{"formula": "interfacial germanium impurity on silicon lattice sites, CoSi₂(001) on Si(001), with half a monolayer of cobalt", "case": "0.84×10¹⁴/cm²", "xc": "r2SCAN meta-GGA", "remark": "an idealized interface; this method failed its lab check", "n-SBH shift relative to the undoped interface [eV]": 0.00}
{"formula": "substitutional Bi on the Si site at the C54-TiSi₂(311)/Si(111) interface", "case": "0.43×10¹⁴/cm²", "xc": "r2SCAN meta-GGA", "remark": "an idealized interface; this method failed its lab check", "n-SBH shift relative to the undoped interface [eV]": -0.02}
{"formula": "F interstitial at the PtSi(110)/Si₀.₅Ge₀.₅(111) interface", "case": "1.25×10¹⁴/cm²", "xc": "r2SCAN meta-GGA", "remark": "another sort of site lies lower; the Fermi level reaches a band edge; a lone dopant may differ; an idealized interface; this method failed its lab check", "n-SBH shift relative to the undoped interface [eV]": -0.02}
{"formula": "N_Si substitutional impurity at the TiSi(001)∥Si(111) interface", "case": "1.95×10¹⁴/cm²", "xc": "HSE06 hybrid DFT", "remark": "another sort of site lies lower; a lone dopant may differ; an idealized interface; the same calculation in r2SCAN failed its lab check", "n-SBH shift relative to the undoped interface [eV]": -0.15}